Computed values

a-InGaZnO4 (cooling rate 270 K/ps), Zn atom (bonded to 4 O; 3.92 Å from the defect) at an O vacancy (charge 0; the missing O was bonded to 2 In and 1 Ga; nearest metals Ga at 1.1 Å, In at 2.0 Å, In at 3.0 Å, Zn at 3.2 Å and In at 3.6 Å) | HSE06 on r2SCAN geometries (remark: such values missed their lab check; a learned potential made the glass; includes a lasting rearrangement of the glass) | ⁶⁷Zn C_Q: -13.4 MHz